Computed values

Sn2OS (space group Pmc2_1) | optB86b-vdW | E_form: -0.8 eV/atom
K3TaSe4 (space group I-43m) | r2SCAN+rVV10 | magnetization M: 0.0 μ_B/atom
KMn2As2 (space group I4/mmm) | r2SCAN | magnetization M: 0.0 μ_B/atom
PCl3 (space group Pnma) | r2SCAN+D4 | V/N: 28 A^3/atom
BeMnO2 (space group I-42d) | PBE+U | E_form: -2.4 eV/atom
MoS2 (space group F-43m) | PBE | magnetization M: 0.0 μ_B/atom
Ba2ScGaS5 (space group Ima2) | r2SCAN | E_form: -2.0 eV/atom
Li2YBO4 (space group I-42m) | r2SCAN | magnetization M: 0.0 μ_B/atom